Calculated properties

Q: What does r2SCAN meta-GGA give for the H_i-H_i associate in rutile titanium dioxide (charge +2, C1 symmetry, local vibrational mode: the 2nd highest of 4, mainly a stretch of O-H) (remark: the perfect host has unstable modes in r2SCAN; the neighbours' giving way would lower it by roughly 2%)?
A: The 1D anharmonic fundamental frequency along this mode is 3271 cm^-1, the anharmonic first-overtone frequency is 6296 cm^-1, the anharmonic fundamental wavenumber with deuterium substituted for hydrogen is 2426 cm^-1, the anharmonic isotopic frequency ratio ν_H/νD is 1.348 and the (ν_anh − ν_harm)/ν_harm is -6.3 %.